Computed values

| crystal | symmetry | system | functional | remark | formation energy E_f [eV] |
|---|---|---|---|---|---|
| TeSO6 | R-3 | neutral S-on-Te antisite, 32-atom cell, from the pure elements | DFT (PBEsol) | doubtful | 0.39 |
| In2GaSb3 | P3m1 | neutral Sb vacancy (next to 3 Ga and 1 In), 24-atom cell, from the pure elements | DFT (PBEsol) | - | 2.30 |
| Pt3S2Se4 | #12 | S_{Pt}[0] (site 2 of 2), 27-atom cell, from the pure elements | PBE+D3(BJ) | - | 1.64 |
| Al5P4As | #160 | V_{Al}[0] (site 2 of 5), 70-atom cell, from the pure elements | r2SCAN+rVV10 | doubtful: it includes the strain energy of another functional's geometry | 4.84 |
| NbW2MoS8 | #156 | V_{S}[0] (site 5 of 8), 36-atom cell, from the pure elements | r2SCAN+D3(BJ) | - | 3.43 |
| Ga5As3Sb2 | #8 | V_{As}[0] (site 2 of 3), 30-atom cell, from the pure elements | SevenNet-0+D3(BJ) (machine-learned potential) | - | 2.51 |
| WMoN2 | #187 | V_{W}[0], 36-atom cell, from the pure elements | LAK | doubtful: it includes the strain energy of another functional's geometry | -2.44 |
| WMo3 | #123 | H_{i}[0], 32-atom cell, W-rich | DFT (PBEsol) | - | 0.55 |
| Sn3GeO8 | #47 | V_{Sn}[0] (site 2 of 3), 24-atom cell, from the pure elements | SevenNet-l3i5+D3(BJ) (machine-learned potential) | - | 12.23 |
| GaAlAs2 | P3m1 | neutral As vacancy (site 4 of 6), 48-atom cell, from the pure elements | PET-OMat-S (machine-learned potential) | - | 3.51 |
| SnBiSbSe4 | #160 | V_{Bi}[0], 28-atom cell, from the pure elements | rev-vdW-DF2 | - | 2.30 |
| Mo2S3Se | P3m1 | neutral Mo interstitial, 24-atom cell, from the pure elements | rev-vdW-DF2 | - | 2.80 |
| Na2Al2SiGe | #99 | V_{Al}[0], 24-atom cell, from the pure elements | PET-OMAD-S (machine-learned potential) | - | 1.53 |
| Ga3AsBi2 | #8 | V_{Ga}[0] (next to 2 As and 2 Bi), 30-atom cell, from the pure elements | DFT (PBE) | doubtful: it includes the strain energy of another functional's geometry | 1.07 |
| HfSSe | - | V_{S}[0] in a sheet, 36-atom cell, from the pure elements | WC | doubtful: it includes the strain energy of another functional's geometry | 3.81 |
| ZrTi3Si4 | #6 | Zr_{Ti}[0] (site 2 of 3), 32-atom cell, from the pure elements | revTPSS | doubtful: it includes the strain energy of another functional's geometry | -0.21 |
| Pd2Si | P31m | neutral Pd-on-Si antisite (site 2 of 2), 27-atom cell, Pd-rich | DFT-LDA | - | 1.92 |
| Cd3SeTe2 | #186 | V_{Cd}[0] (next to 4 Te), 36-atom cell, from the pure elements | PW91 | doubtful: it includes the strain energy of another functional's geometry | 2.63 |
| SnSi2O6 | #5 | V_{O}[0] (site 3 of 3), 36-atom cell, from the pure elements | DFT (PBE) | doubtful: it includes the strain energy of another functional's geometry | 3.40 |
| TaTi3N4 | P-3m1 | neutral Ta-on-Ti antisite (site 1 of 2), 32-atom cell, from the pure elements | optB88-vdW | doubtful: it includes the strain energy of another functional's geometry | 0.83 |
| Ag3In2BiO6 | #12 | V_{O}[0] (site 2 of 2), 36-atom cell, from the pure elements | DFT (PBEsol) | - | 3.27 |
| HfZr2N3 | #139 | H_{i}[0], 30-atom cell, from the pure elements | MACE-MPA-0 (machine-learned potential) | - | 0.81 |
| tetragonal hafnium oxide | - | V_{O}[0], under -3% of biaxial strain in the (001) plane, 24-atom cell, O-rich | SevenNet-0 (machine-learned potential) | - | 6.45 |
| tin disulfide | - | V_{S}[0] in a sheet, 36-atom cell, Sn-rich | DFT (PBE) | - | 0.97 |
| SrIrP | #198 | V_{P}[0], 24-atom cell, from the pure elements | DFT (PBEsol) | - | 4.53 |
| GeSc4Te7 | #164 | V_{Sc}[0] (site 2 of 2), 36-atom cell, from the pure elements | DFT (PBE) | doubtful | 4.28 |
| B20 cobalt monosilicide | - | V_{Co}[0], 32-atom cell, Si-rich | r2SCAN meta-GGA | - | 0.33 |
| RuNiSi4 | #123 | Si_{Ni}[0], 24-atom cell, from the pure elements | SCAN | doubtful: it includes the strain energy of another functional's geometry | 1.86 |
| ZrTaC2 | #166 | Zr_{Ta}[0], 28-atom cell, from the pure elements | PET-OMAD-S (machine-learned potential) | - | -0.38 |
| Se5S | #5 | V_{Se}[0] (site 3 of 3), 36-atom cell, Se-rich | PET-OMat-S+D3(BJ) (machine-learned potential) | - | 1.13 |
| B1 indium nitride | - | V_{In}[0], 32-atom cell, In-rich | PBE+D3(BJ) | doubtful: it includes the strain energy of another functional's geometry | 4.03 |
| silver bismuth sulfide | #166 | V_{Bi}[0], 28-atom cell, from the pure elements | DFT (PBEsol) | - | 1.73 |